Calculated properties

formula, symmetry, functional, energy of formation [eV per atom]
Sr3Ca3HfO8, C2/m, DFT (PBEsol), -3.09